Simulation summary

Q: What does PBEsol+D3(BJ)+SOC give for Sr₂Al₃Sn [#166] (remark: doubtful: it includes the strain energy of another functional's geometry)?
A: The energy of formation is -0.40 eV/atom.

Q: What does r2SCAN+rVV10 give for MnAu₅ [#189] (+2.25% shear strain between [0001] and [1-100])?
A: The density of states within about 0.2 eV of the Fermi level is 0.335 states/eV per atom, the spin polarisation near the Fermi level is -20.04 %, the largest spin moment on one atom is 4.402 μB, the energy relative to the unstrained cell is 0.721 meV/atom and the shear stress is 0.635 GPa.

Q: What does HSEsol+SOC give for Ru₇Pt [#187]?
A: The calculated band gap is 0.00 eV.

Task: estimate the r2SCAN+D4 result for Na₂Bi₂O₂SSe [#99] (-0.75% uniaxial strain along [001]).
Answer: lowest optical phonon at the zone centre (negative if imaginary) -35.58 cm⁻¹, mean electronic relative permittivity 7.234 and long-wavelength refractive index (mean over directions) 2.689

Task: estimate the LDA result for KGaGeS4 [I-4].
Answer: volume 24.0 Å³/atom

Task: estimate the r²SCAN result for YAgSn [#187].
Answer: density of states within about 0.4 eV of the Fermi level 0.296 states/eV per atom, Drude plasma energy (mean over directions) 1.740 eV, Drude plasma energy (in the basal plane) 1.942 eV, Drude plasma energy (along c) 1.241 eV, resistivity times mean free path, ρλ (mean over directions) 75.61 10⁻¹⁶ Ω m² and resistivity times mean free path, ρλ (in the basal plane) 62.78 10⁻¹⁶ Ω m²

Q: What does OFR2 give for WNbCSn [#164]?
A: The calculated band gap is 0.00 eV.

Q: What does PET-OMAD-S (machine-learned potential) give for Ba₂CaTe₃ [#164]?
A: The volume is 38.1 Å³/atom.

Task: estimate the GW (G₀W₀@PBEsol) result for ZnAl₂Se₄ [#121].
Answer: calculated smallest direct gap 3.313 eV
In the lab, ZnAl2Se4 (I-4) shows a band gap of 3.68 eV (single crystal, 10 K, direct, from A exciton series limit, E||c, excitonic reflection spectra).

Task: estimate the HSE06 result for BaIn2P2 [R-3m].
Answer: calculated smallest direct gap 0.640 eV

Q: What does WC give for Ba₂CaMgZn₂Se₆ [#12] (remark: doubtful: it includes the strain energy of another functional's geometry)?
A: The energy of formation is -1.46 eV/atom.

Task: estimate the PBEsol result for LaAgTe [#129].
Answer: density of states within about 0.2 eV of the Fermi level 0.266 states/eV per atom, shear modulus (Hill average) 9.89 GPa, Young's modulus (Hill average) 28.07 GPa, elastic constant C11 77.97 GPa, elastic constant C12 57.02 GPa and elastic constant C13 45.56 GPa